| Crystal | Space group | System | Method | Result |
|---|---|---|---|---|
| ordered InTe0.5Se0.5 | R3m | nanosheet, 2L | PBE+D3(BJ) | mean distance to the nearest neighbour 2.752 Å; height between the outermost atoms 13.99 Å; mean spacing of the layers 8.510 Å |
| ZrNbZn2 | Amm2 | (010) surface, 7.9 Å film | DFT (PBE) | mean distance to the nearest neighbour 2.641 Å; distance between the film's outermost nuclei 6.318 Å; shortest distance between two atoms 2.483 Å |
| Sr2TiSnO6(1 0 0) surface | I4/m | 11.2 Å thick film | DFT (PBEsol) | mean distance to the nearest neighbour 2.046 Å; distance between the film's outermost nuclei 10.62 Å; shortest distance between two atoms 1.756 Å |
| cuprostibite (dicopper antimonide) | - | (0 0 1) slab, 6.1 Å thick film | DFT (PBE) | mean distance to the nearest neighbour 2.618 Å; distance between the film's outermost nuclei 3.992 Å; shortest distance between two atoms 2.509 Å |
| PtAu(11-20) surface | R-3m | 5.6 Å thick film | DFT (PBEsol) | mean distance to the nearest neighbour 2.704 Å; distance between the film's outermost nuclei 4.193 Å; shortest distance between two atoms 2.673 Å |
| PtNiSe2 | R3m | nanosheet, 1L | PBE+D3(BJ) | mean distance to the nearest neighbour 2.371 Å; height between the outermost atoms 3.692 Å; lattice constant a 3.634 Å |
| Lu2Si2O7 | C2/m | (110) surface, 15.8 Å film | DFT (PBEsol) | mean distance to the nearest neighbour 1.730 Å; distance between the film's outermost nuclei 14.81 Å; shortest distance between two atoms 1.618 Å |
| ZrLi | P4/nmm | (100) surface, 6.0 Å film | DFT (PBEsol) | mean distance to the nearest neighbour 2.948 Å; distance between the film's outermost nuclei 5.798 Å; shortest distance between two atoms 2.878 Å |
| Si3N4 | - | (0001) film, about 7 Å thick, with Sb for the outermost N | DFT-LDA | mean distance to the nearest neighbour 1.786 Å; height between the outermost atoms 8.542 Å; distance from a replaced site to the nearest atom of the rest of the film 2.887 Å |
| CaCdZnSb2 | P3m1 | (11-20) surface, 9.1 Å film | DFT (PBEsol) | mean distance to the nearest neighbour 2.807 Å; distance between the film's outermost nuclei 7.565 Å; shortest distance between two atoms 2.688 Å |
| ordered SnS0.5Se1.5 | Cm | nanosheet, 1L | r2SCAN+D3(BJ) | mean distance to the nearest neighbour 2.648 Å; height between the outermost atoms 3.187 Å; lattice constant a 3.781 Å; lattice constant b 6.541 Å |
| SnBeS2 | Cm | nanosheet, 1L | PBE+D3(BJ) | mean distance to the nearest neighbour 2.219 Å; height between the outermost atoms 2.899 Å; lattice constant a 3.574 Å; lattice constant b 9.676 Å |